amorphous InGaZnO4, O atom (bonded to 2 In and 1 Zn; 2.91 Å from the defect) at an O vacancy holding two H (charge +2; as one H on metal and a hydroxyl; the missing O was bonded to 1 Ga and 3 Zn; nearest metals Zn at 1.8 Å, Zn at 1.9 Å, Zn at 2.7 Å, Ga at 3.1 Å and In at 3.4 Å) by HSE06 on r²SCAN geometries (remark: such values missed their lab check; a learned potential made the glass) => nuclear quadrupole coupling constant C_Q of ¹⁷O 5.99 MHz